Computed values

At the r2SCAN meta-GGA level, a neutral Cu vacancy (site 3 of 3) in AgCu7O4 [R-3m] (24-atom cell) shows a mean outward NN displacement Δr around the defect of -0.112 Å and a largest host-atom relaxation distance of 0.206 Å.